Computed values

Task: estimate the GGA-PBEsol result for HfTi2C2N (P-3m1).
Answer: resistivity times mean free path, ρλ (along c) 14.67 10⁻¹⁶ Ω m²

Q: What does GGA-PBEsol give for thortveitite-type magnesium diarsenate (C2/m) (-1.6% uniaxial deformation along [100])?
A: The lowest optical phonon at the zone centre (negative if imaginary) is -102.9 cm⁻¹, the mean electronic relative permittivity is 3.252 and the long-wavelength refractive index (mean over directions) is 1.803.

Task: estimate the GGA-PBEsol result for a two-dimensional crystal of manganous bromide (MnBr$_{2}$) (strained +0.5% along both in-plane axes).
Answer: ionization potential 5.79 eV

Task: estimate the PBE+D3(BJ) result for S1 Se7 Ta2 W2 (P3m1).
Answer: formation energy -0.72 eV per atom

Q: What does GGA-PBE give for Ga3AlN3As (Amm2)?
A: The density of states within about 0.2 eV of the Fermi level is 0.097 states/eV per atom.

Task: estimate the GGA-PBEsol result for Ge2 Nb1 Re1 Si2 (Cm) (ε$_{biax}$ = -0.5% in the (001) plane).
Answer: density of states within about 0.2 eV of the Fermi level 0.239 states/eV per atom, energy relative to the unstrained cell 1.025 meV/atom and mean in-plane stress, positive in tension -2.142 GPa

Task: estimate the PW91 result for a sheet of ZrTe2.
Answer: density of states within about 0.2 eV of the Fermi level 0.296 states/eV per atom

Q: What does HSEsol give for a two-dimensional crystal of Se1 Sn1 Te1 (remark: doubtful: this k-mesh is coarse for a metal)?
A: The work function is 5.35 eV.

Q: What does LDA give for SnCl4 (P-43m)?
A: The volume is 26.3 Å³ per atom.

Q: What does MS2 give for Ba1 Hf2 O6 Sr1 (Imm2)?
A: The mean electron effective mass is 0.58 electron masses.

Task: estimate the GGA-PBEsol result for Al4 As1 P3 (Pm).
Answer: longitudinal speed of sound in a polycrystal 7.167 km/s, transverse speed of sound in a polycrystal 3.952 km/s and elastic Debye temperature 474.9 K

Q: What does r²SCAN give for Ga1 In1 O3 (R$\bar{3}$)?
A: The formation energy is -1.96 eV per atom.

Task: estimate the SevenNet-0 (machine-learned potential) result for Au1 Cd1 P3 (C2/m) (ε$_{biax}$ = -3% in the (010) plane).
Answer: volume 19.9 Å³ per atom

Q: What does PBE+D3(BJ) give for Ga1 In1 Se2 (P6$_{3}$mc) (remark: without LO-TO splitting)?
A: The highest zone-center phonon frequency is 266 cm⁻¹.

Q: What does PBE+D3(BJ) give for I1 Lu1 P1 Tl1 (R3m) (ε$_{biax}$ = -2.4% in the (0001) plane) (remark: without LO-TO splitting)?
A: The highest zone-center phonon frequency is 278 cm⁻¹.

Q: What does rigid-ion Morse (force field) give for BaSrTi2O6 (Amm2) (at 6 GPa)?
A: The volume is 12.0 Å³ per atom.

Task: estimate the LAK result for CaCdO2 (P4/mmm).
Answer: lowest optical phonon at the zone centre (negative if imaginary) 143.4 cm⁻¹

Q: What does GGA-PBEsol give for As2 Nb5 P4 Ta1 (Imm2) (-0.5% uniaxial deformation along [001])?
A: The volume is 16.0 Å³ per atom.

Task: estimate the MACE-MPA-0 (machine-learned potential) result for In1 O3 Sc1 (R$\bar{3}$) (under biaxial strain of +1% in the (0001) plane, other dimensions fixed).
Answer: energy relative to the unstrained cell 2.965 meV/atom and mean in-plane stress, positive in tension 3.443 GPa

Q: What does HSE06@PBE give for Ba1 O1 Pb1 S1 (R3m)?
A: The calculated band gap is 2.72 eV.

Task: estimate the GFN1-xTB (tight binding) result for C5 Si4 Sn1 (P3m1).
Answer: mean electron effective mass 0.75 electron masses

Q: What does PBEsol0 give for Br2 Cl3 Cs2 I1 Pb2 (Pmm2) (ε$_{biax}$ = +2% in the (001) plane)?
A: The calculated smallest direct gap is 2.948 eV.

Task: estimate the GGA-PBEsol result for Ba2 O6 Ti1 Zr1 (Fm$\bar{3}$m) (uniaxial ε_[001] = +1%, ε$_{⊥}$ = 0).
Answer: mean distance to the nearest neighbour 2.179 Å, shortest distance from Ti to its first shell of neighbours 1.982 Å and longest distance from Ti to its first shell of neighbours 2.007 Å

Task: estimate the LDA result for Mg4 Pd1 Zn1 (C2/m) (-1% uniaxial deformation along [010]).
Answer: density of states within about 0.2 eV of the Fermi level 0.289 states/eV per atom